| Crystal | Space group | Theory | Volume per atom [Å³/atom] |
|---|---|---|---|
| MgSnAsSb | R3m, No. 160 | PET-OMat-S (machine-learned potential) | 32 |